First-principles data

r2SCAN meta-GGA gives Sr3LaAg4 (space group P4/mmm) a modulus of rigidity (G) of 16.2 GPa, a Young's modulus of 42.1 GPa, a Poisson's ratio σ of 0.30, a density ρ of 5.92 g/cm^3, a bulk modulus of 35.0 GPa and a universal anisotropy of 0.07.
r2SCAN meta-GGA gives KSn(SO4)F (space group P-1) a modulus of rigidity (G) of 11.9 GPa, a Young's modulus of 29.8 GPa, a Poisson's ratio σ of 0.25, a density ρ of 3.40 g/cm^3, a bulk modulus of 18.4 GPa and a universal anisotropy of 2.0.
r2SCAN+rVV10 predicts that BN (space group P-6m2) has a modulus of rigidity (G) of 101 GPa, a Young's modulus of 247 GPa, a Poisson's ratio σ of 0.22, a density ρ of 2.34 g/cm^3, a bulk modulus of 35.6 GPa and a universal anisotropy of 67. Experimentally, BN (4-coordinate) has a bulk modulus of 369 GPa. Experimentally, BN (cubic, F-43m) has a shear modulus of 409 GPa and a Poisson's ratio of 0.12 (polycrystal, 298 K). Experimentally, BN (phase not stated) has a Young's modulus of 85.91 GPa (ceramic, 296 K, hot-pressed, parallel orientation) and a density of 2.25 g/cm³ (300 K).
r2SCAN+rVV10 predicts that La4B2CI5 (space group C2/m) has a modulus of rigidity (G) of 14.6 GPa, a Young's modulus of 37.4 GPa, a Poisson's ratio σ of 0.28, a density ρ of 5.27 g/cm^3, a bulk modulus of 26.2 GPa and a universal anisotropy of 3.1.